Simulation summary

Q: What does r2SCAN give for TiTaC (space group R3m)?
A: The E_form is -0.68 eV atom⁻¹.

Task: estimate the PET-OMat-S (machine-learned potential) result for PbSnNSb (space group P3m1).
Answer: E_form 0.20 eV atom⁻¹

Task: estimate the vdW-DF-cx result for CdSnO2 (space group P4mm) (remark: doubtful: it relaxed to a cell whose proportions differ from the given one's by over 8%).
Answer: E_form -1.10 eV atom⁻¹

Task: estimate the PBEsol result for In5AlSb2As4 (space group Pmm2).
Answer: E_form -0.17 eV atom⁻¹

Q: What does LDA give for LiSbO2 (space group R-3m)?
A: The E_form is -1.54 eV atom⁻¹.

Q: What does PBEsol give for ordered In0.75Ga0.25P (space group P-43m)?
A: The E_form is -0.24 eV atom⁻¹.

Task: estimate the LDA result for TaAlCo6 (space group P-6m2) (remark: doubtful: it includes the strain energy of another functional's geometry).
Answer: E_form -0.19 eV atom⁻¹

Task: estimate the SevenNet-l3i5 (machine-learned potential) result for CsScCl4 (space group R-3m).
Answer: E_form -1.97 eV atom⁻¹

Q: What does PET-OMat-S (machine-learned potential) give for RuCoNiPdSi8 (space group R3m)?
A: The E_form is -0.34 eV atom⁻¹.

Task: estimate the PBE result for SnPbSi14 (space group P-42m).
Answer: E_form 0.14 eV atom⁻¹

Task: estimate the LDA result for Zr3N2O3 (space group Cmc21) (remark: doubtful: it includes the strain energy of another functional's geometry).
Answer: E_form -2.95 eV atom⁻¹

Task: estimate the PBEsol result for HfWN2 (space group P4/mmm) (remark: doubtful).
Answer: E_form -0.91 eV atom⁻¹

Task: estimate the PET-OMat-S (machine-learned potential) result for PdNi (space group P-3m1).
Answer: E_form 0.08 eV atom⁻¹

Q: What does r2SCAN give for NbCo6Ge6 (space group P6/mmm) (remark: doubtful: it includes the strain energy of another functional's geometry)?
A: The E_form is -0.11 eV atom⁻¹.

Task: estimate the r2SCAN+D3(BJ) result for ordered AlTe0.5Se0.5 (space group P63mc).
Answer: E_form -0.59 eV atom⁻¹

Q: What does r2SCAN give for RuIrNi2Si8 (space group P4/mmm) (remark: doubtful: it includes the strain energy of another functional's geometry)?
A: The E_form is -0.40 eV atom⁻¹.

Q: What does PBE+rVV10L give for Co3PdGeSi3 (space group R3) (remark: doubtful: it includes the strain energy of another functional's geometry)?
A: The E_form is -0.43 eV atom⁻¹.

Task: estimate the TPSS result for LuNbSe4 (space group P-6m2) (remark: doubtful: it includes the strain energy of another functional's geometry).
Answer: E_form -0.94 eV atom⁻¹

Q: What does PBEsol give for CaRu2P2 (space group I4/mmm)?
A: The E_form is -0.97 eV atom⁻¹.

Q: What does PET-OMAD-S (machine-learned potential) give for Ag9Pd5 (space group P3m1)?
A: The E_form is 0.00 eV atom⁻¹.

Task: estimate the SevenNet-0 (machine-learned potential) result for In2Ga3AlN6 (space group P3m1).
Answer: E_form -0.41 eV atom⁻¹

Q: What does LAK give for ordered ZnZr0.5Ti0.5O3 (space group R-3) (R-3 order with 100% unlike pairs) (remark: doubtful: it includes the strain energy of another functional's geometry)?
A: The E_form is -2.82 eV atom⁻¹.

Task: estimate the PBE result for Ba3W2O9 (space group R-3c) (remark: doubtful: it includes the strain energy of another functional's geometry).
Answer: E_form -2.60 eV atom⁻¹

Task: estimate the LAK result for ScAlO3 (space group Cm) (remark: doubtful: it includes the strain energy of another functional's geometry).
Answer: E_form -3.47 eV atom⁻¹